* amorphous InGaZnO4 (a-InGaZnO4), Ga atom (bonded to 4 O; 3.84 Å from the defect) at interstitial H (charge -1; as H on metal; nearest metals Zn at 1.7 Å, In at 2.1 Å, Zn at 2.9 Å, Ga at 3.0 Å and In at 3.2 Å): HSE06 on r²SCAN geometries (remark: such values missed their lab check; a learned potential made the glass; usually not the lowest form at this charge; includes a lasting rearrangement of the glass) C_Q (e²qQ/h) of ⁷¹Ga 28.8 MHz